Hf5Fe4Pd intermetallic [P4/mmm], (101) facet, 9.1 Å thick film | HSE06 hybrid DFT (remark: doubtful: it includes the strain energy of another functional's geometry) | surface energy: 2.1 J/m2
Fe4PdNi7 intermetallic [P-1], (001) facet, 18.4 Å thick film | WC | work function: 4.8 eV
Cu2GeS2Se [Imm2], Sb-for-Ge substitution (SbGe), on 1 of 5 sublattice sites | WC | density of states within about 0.4 eV of the Fermi level: 0.231 states/eV per atom
NaHClBr [Cm], (010) facet, 6.6 Å thick film | TASK | ionization potential: 6.9 eV
ZrAuIn intermetallic [P63mc], W-for-Zr substitution (WZr), on 1 of 12 sublattice sites | PET-OMat-S (machine-learned potential) | substitution energy: 3.4 eV
Hf2VAuC [P4/mmm] | r2SCAN meta-GGA | density of states within about 0.4 eV of the Fermi level: 0.385 states/eV per atom | spin polarisation near the Fermi level: 3.64 %
cobalt [Fm-3m], (111) facet, 18.0 Å thick film | DFT-LDA | work function: 5.4 eV [experiment: Co (fcc, Fm-3m): work function 5 eV]
CsCl-type RuV, Lu-for-vanadium substitution (Lu_{V}), 6.25% Lu-doped | r2SCAN meta-GGA | density of states within about 0.4 eV of the Fermi level: 1.370 states/eV per atom
Mg2CuAl intermetallic [P4mm], (110) facet, 6.4 Å thick film | EAM (force field) | surface energy: 0.7 J/m2
NiWO4 [P2/c], Al substituting for W, 25% Al | M06-2X (remark: not the ground state; doubtful) | calculated widest gap near the Fermi level: 4.093 eV [experiment: undoped NiWO4 (wolframite, P2/c): band gap 2.97 eV]
BeZnSe2 [Pmc21], (010) surface, 19.8 Å film | r2SCAN+D3(BJ) | electron affinity: 2.9 eV
Mg5Sc4 [I4/mmm] | DFT (PBEsol) | density of states within about 0.2 eV of the Fermi level: 1.153 states/eV per atom